Simulation summary

With PET-MAD-S 1.6 (machine-learned potential), we obtain for BeZnSiGeAs₄ in I-4, tetragonal an average volume per atom of 20.7 A^3/atom.